Calculated properties

Cu8SeO3 (space group F-43m, no. 216) was studied in r2SCAN meta-GGA (remark: doubtful: the cell and its end members may not have kept one structure), where its alloy formation enthalpy from the Pn-3m parent compounds Cu2O and Cu2Se equals 103.0 meV per atom.